Relaxed structures from a DFT study of Pd2Al3 (P-3m1); D513 structure, in shear on (0001) along [-12-10]

They can include metastable forms, forms that only their symmetry keeps from distorting, and reference structures, such as a clean host or a free molecule. Many lattices were held, and may come from another functional.

The crystal (Pd2Al3), relaxed in r2SCAN with its shear strain held at 1.4% and its other strains free:
{"group": "P-1", "cell": {"a": 4.212, "b": 4.215, "c": 5.16, "alpha": 89.2, "beta": 89.6, "gamma": 60.06}, "sites": [["Al", "1a", 0, 0, 0], ["Al", "2i", 0.3333, 0.3343, 0.6457], ["Pd", "2i", 0.3333, 0.3321, 0.1572]]}

The crystal (Pd2Al3), relaxed in r2SCAN with its shear strain held at 3.5% and its other strains free:
{"group": "P-1", "cell": {"a": 4.21, "b": 4.216, "c": 5.162, "alpha": 87.99, "beta": 89.03, "gamma": 60.14}, "sites": [["Al", "1a", 0, 0, 0], ["Al", "2i", 0.3329, 0.336, 0.6458], ["Pd", "2i", 0.3333, 0.3299, 0.1572]]}

The crystal (Pd2Al3), relaxed in r2SCAN with its shear strain held at 7% and its other strains free:
{"group": "P-1", "cell": {"a": 4.209, "b": 4.22, "c": 5.166, "alpha": 85.99, "beta": 88.12, "gamma": 60.3}, "sites": [["Al", "1a", 0, 0, 0], ["Al", "2i", 0.331, 0.3398, 0.646], ["Pd", "2i", 0.3332, 0.3263, 0.1573]]}

The crystal (Pd2Al3), relaxed in r2SCAN with its shear strain held at 10.5% and its other strains free:
{"group": "P-1", "cell": {"a": 4.212, "b": 4.222, "c": 5.175, "alpha": 83.99, "beta": 87.26, "gamma": 60.47}, "sites": [["Al", "1a", 0, 0, 0], ["Al", "2i", 0.3274, 0.345, 0.6465], ["Pd", "2i", 0.3332, 0.3228, 0.1575]]}

The crystal (Pd2Al3), relaxed in r2SCAN with its shear strain held at 14% and its other strains free:
{"group": "P-1", "cell": {"a": 4.225, "b": 4.225, "c": 5.182, "alpha": 86.54, "beta": 81.99, "gamma": 60.59}, "sites": [["Al", "1a", 0, 0, 0], ["Al", "2i", 0.3538, 0.3215, 0.6477], ["Pd", "2i", 0.3183, 0.3338, 0.1583]]}

The crystal (Pd2Al3), relaxed in r2SCAN with its shear strain held at 21% and its other strains free:
{"group": "P-1", "cell": {"a": 4.268, "b": 4.328, "c": 4.954, "alpha": 79.22, "beta": 77.36, "gamma": 61.14}, "sites": [["Al", "1a", 0, 0, 0], ["Al", "2i", 0.2765, 0.2704, 0.3382], ["Pd", "2i", 0.3675, 0.369, 0.8097]]}

The crystal (Pd2Al3), relaxed in r2SCAN with its shear strain held at 19.25% and its other strains free:
{"group": "P-1", "cell": {"a": 4.225, "b": 4.276, "c": 5.164, "alpha": 86.27, "beta": 78.91, "gamma": 60.74}, "sites": [["Al", "1a", 0, 0, 0], ["Al", "2i", 0.3872, 0.3024, 0.6537], ["Pd", "2i", 0.3051, 0.3405, 0.1636]]}

The crystal (Pd2Al3), relaxed in r2SCAN with its shear strain held at 18.81% and its other strains free:
{"group": "P-1", "cell": {"a": 4.224, "b": 4.266, "c": 5.175, "alpha": 86.14, "beta": 79.19, "gamma": 60.76}, "sites": [["Al", "1a", 0, 0, 0], ["Al", "2i", 0.3806, 0.3057, 0.6525], ["Pd", "2i", 0.3077, 0.3387, 0.1622]]}

The crystal (Pd2Al3), relaxed in r2SCAN with its shear strain held at 18.37% and its other strains free:
{"group": "P-1", "cell": {"a": 4.224, "b": 4.26, "c": 5.178, "alpha": 86.11, "beta": 79.45, "gamma": 60.74}, "sites": [["Al", "1a", 0, 0, 0], ["Al", "2i", 0.3767, 0.3078, 0.6517], ["Pd", "2i", 0.309, 0.3378, 0.1615]]}

The crystal (Pd2Al3), relaxed in r2SCAN with its shear strain held at 17.5% and its other strains free:
{"group": "P-1", "cell": {"a": 4.225, "b": 4.249, "c": 5.184, "alpha": 86.1, "beta": 79.97, "gamma": 60.73}, "sites": [["Al", "1a", 0, 0, 0], ["Al", "2i", 0.3696, 0.3118, 0.6505], ["Pd", "2i", 0.3118, 0.3362, 0.1603]]}

The crystal (Pd2Al3), relaxed in PBEsol with its shear strain held at 1.4% and its other strains free:
{"group": "P-1", "cell": {"a": 4.205, "b": 4.207, "c": 5.151, "alpha": 89.2, "beta": 89.6, "gamma": 60.05}, "sites": [["Al", "1a", 0, 0, 0], ["Al", "2i", 0.3333, 0.3344, 0.6452], ["Pd", "2i", 0.3333, 0.3319, 0.1557]]}

The crystal (Pd2Al3), relaxed in PBEsol with its shear strain held at 3.5% and its other strains free:
{"group": "P-1", "cell": {"a": 4.203, "b": 4.209, "c": 5.152, "alpha": 87.99, "beta": 89.02, "gamma": 60.13}, "sites": [["Al", "1a", 0, 0, 0], ["Al", "2i", 0.3329, 0.3363, 0.6453], ["Pd", "2i", 0.3333, 0.3297, 0.1558]]}

The crystal (Pd2Al3), relaxed in PBEsol with its shear strain held at 7% and its other strains free:
{"group": "P-1", "cell": {"a": 4.203, "b": 4.212, "c": 5.155, "alpha": 85.99, "beta": 88.12, "gamma": 60.28}, "sites": [["Al", "1a", 0, 0, 0], ["Al", "2i", 0.3307, 0.3403, 0.6456], ["Pd", "2i", 0.3332, 0.326, 0.1559]]}

The crystal (Pd2Al3), relaxed in PBEsol with its shear strain held at 10.5% and its other strains free:
{"group": "P-1", "cell": {"a": 4.208, "b": 4.215, "c": 5.162, "alpha": 83.99, "beta": 87.26, "gamma": 60.44}, "sites": [["Al", "1a", 0, 0, 0], ["Al", "2i", 0.3271, 0.3458, 0.646], ["Pd", "2i", 0.3333, 0.3223, 0.156]]}

The crystal (Pd2Al3), relaxed in PBEsol with its shear strain held at 14% and its other strains free:
{"group": "P-1", "cell": {"a": 4.217, "b": 4.224, "c": 5.167, "alpha": 86.54, "beta": 81.98, "gamma": 60.54}, "sites": [["Al", "1a", 0, 0, 0], ["Al", "2i", 0.3554, 0.3206, 0.6471], ["Pd", "2i", 0.3174, 0.3342, 0.1567]]}

The crystal (Pd2Al3), relaxed in PBEsol with its shear strain held at 21% and its other strains free:
{"group": "P-1", "cell": {"a": 4.27, "b": 4.306, "c": 4.878, "alpha": 78.11, "beta": 77.19, "gamma": 61.8}, "sites": [["Al", "1a", 0, 0, 0], ["Al", "2i", 0.264, 0.2607, 0.3413], ["Pd", "2i", 0.373, 0.3748, 0.8046]]}

The crystal (Pd2Al3), relaxed in PBEsol with its shear strain held at 19.25% and its other strains free:
{"group": "P-1", "cell": {"a": 4.216, "b": 4.292, "c": 5.102, "alpha": 82.19, "beta": 78.8, "gamma": 60.81}, "sites": [["Al", "1a", 0, 0, 0], ["Al", "2i", 0.3007, 0.2926, 0.3451], ["Pd", "2i", 0.3567, 0.3474, 0.8335]]}

The crystal (Pd2Al3), relaxed in PBEsol with its shear strain held at 18.37% and its other strains free:
{"group": "P-1", "cell": {"a": 4.211, "b": 4.266, "c": 5.156, "alpha": 86.22, "beta": 79.43, "gamma": 60.67}, "sites": [["Al", "1a", 0, 0, 0], ["Al", "2i", 0.3823, 0.3048, 0.6515], ["Pd", "2i", 0.3067, 0.3394, 0.1606]]}

The crystal (Pd2Al3), relaxed in PBEsol with its shear strain held at 17.5% and its other strains free:
{"group": "P-1", "cell": {"a": 4.214, "b": 4.253, "c": 5.164, "alpha": 86.15, "beta": 79.95, "gamma": 60.65}, "sites": [["Al", "1a", 0, 0, 0], ["Al", "2i", 0.3737, 0.3095, 0.65], ["Pd", "2i", 0.3099, 0.3373, 0.1591]]}

The crystal (Pd2Al3), relaxed in RPBE with its shear strain held at 1.4% and its other strains free:
{"group": "P-1", "cell": {"a": 4.272, "b": 4.275, "c": 5.236, "alpha": 89.2, "beta": 89.6, "gamma": 60.07}, "sites": [["Al", "1a", 0, 0, 0], ["Al", "2i", 0.3333, 0.3345, 0.6452], ["Pd", "2i", 0.3333, 0.3317, 0.1578]]}

The crystal (Pd2Al3), relaxed in RPBE with its shear strain held at 3.5% and its other strains free:
{"group": "P-1", "cell": {"a": 4.27, "b": 4.277, "c": 5.237, "alpha": 87.99, "beta": 89.03, "gamma": 60.16}, "sites": [["Al", "1a", 0, 0, 0], ["Al", "2i", 0.3329, 0.3363, 0.6453], ["Pd", "2i", 0.3333, 0.3296, 0.1578]]}

The crystal (Pd2Al3), relaxed in RPBE with its shear strain held at 7% and its other strains free:
{"group": "P-1", "cell": {"a": 4.269, "b": 4.281, "c": 5.241, "alpha": 85.99, "beta": 88.12, "gamma": 60.33}, "sites": [["Al", "1a", 0, 0, 0], ["Al", "2i", 0.3309, 0.3404, 0.6456], ["Pd", "2i", 0.3333, 0.3259, 0.158]]}

The crystal (Pd2Al3), relaxed in RPBE with its shear strain held at 10.5% and its other strains free:
{"group": "P-1", "cell": {"a": 4.273, "b": 4.285, "c": 5.248, "alpha": 83.99, "beta": 87.3, "gamma": 60.51}, "sites": [["Al", "1a", 0, 0, 0], ["Al", "2i", 0.327, 0.3462, 0.6462], ["Pd", "2i", 0.3335, 0.3219, 0.1582]]}

The crystal (Pd2Al3), relaxed in RPBE with its shear strain held at 14% and its other strains free:
{"group": "P-1", "cell": {"a": 4.287, "b": 4.289, "c": 5.253, "alpha": 86.59, "beta": 81.98, "gamma": 60.63}, "sites": [["Al", "1a", 0, 0, 0], ["Al", "2i", 0.3566, 0.3201, 0.6475], ["Pd", "2i", 0.3168, 0.3345, 0.1591]]}

The crystal (Pd2Al3), relaxed in RPBE with its shear strain held at 17.5% and its other strains free:
{"group": "P-1", "cell": {"a": 4.285, "b": 4.32, "c": 5.245, "alpha": 86.29, "beta": 79.94, "gamma": 60.77}, "sites": [["Al", "1a", 0, 0, 0], ["Al", "2i", 0.3764, 0.3083, 0.6509], ["Pd", "2i", 0.3087, 0.3382, 0.1617]]}

The crystal (Pd2Al3), relaxed in RPBE with its shear strain held at 15.75% and its other strains free:
{"group": "P-1", "cell": {"a": 4.287, "b": 4.3, "c": 5.253, "alpha": 86.34, "beta": 80.97, "gamma": 60.71}, "sites": [["Al", "1a", 0, 0, 0], ["Al", "2i", 0.364, 0.3153, 0.6487], ["Pd", "2i", 0.3136, 0.3356, 0.1599]]}

The crystal (Pd2Al3), relaxed in RPBE with its shear strain held at 21% and its other strains free:
{"group": "P-1", "cell": {"a": 4.334, "b": 4.389, "c": 4.991, "alpha": 78.77, "beta": 77.27, "gamma": 61.38}, "sites": [["Al", "1a", 0, 0, 0], ["Al", "2i", 0.2693, 0.2641, 0.3401], ["Pd", "2i", 0.3708, 0.373, 0.8061]]}

The crystal (Pd2Al3), relaxed in RPBE with its shear strain held at 19.25% and its other strains free:
{"group": "P-1", "cell": {"a": 4.33, "b": 4.38, "c": 5.032, "alpha": 79.98, "beta": 78.45, "gamma": 61.19}, "sites": [["Al", "1a", 0, 0, 0], ["Al", "2i", 0.2771, 0.272, 0.3398], ["Pd", "2i", 0.3667, 0.3681, 0.8124]]}

The crystal (Pd2Al3), relaxed in RPBE with its shear strain held at 18.37% and its other strains free:
{"group": "P-1", "cell": {"a": 4.286, "b": 4.338, "c": 5.226, "alpha": 86.52, "beta": 79.39, "gamma": 60.75}, "sites": [["Al", "1a", 0, 0, 0], ["Al", "2i", 0.389, 0.3017, 0.6531], ["Pd", "2i", 0.3035, 0.3419, 0.1644]]}

The crystal (Pd2Al3), relaxed in RPBE with its shear strain held at 17.94% and its other strains free:
{"group": "P-1", "cell": {"a": 4.285, "b": 4.326, "c": 5.242, "alpha": 86.31, "beta": 79.68, "gamma": 60.78}, "sites": [["Al", "1a", 0, 0, 0], ["Al", "2i", 0.3804, 0.306, 0.6516], ["Pd", "2i", 0.3071, 0.3391, 0.1625]]}

The crystal (Pd2Al3), relaxed in RPBE with its shear strain held at 16.93% and its other strains free:
{"group": "P-1", "cell": {"a": 4.286, "b": 4.312, "c": 5.249, "alpha": 86.28, "beta": 80.28, "gamma": 60.76}, "sites": [["Al", "1a", 0, 0, 0], ["Al", "2i", 0.3718, 0.3108, 0.6501], ["Pd", "2i", 0.3105, 0.3372, 0.1611]]}
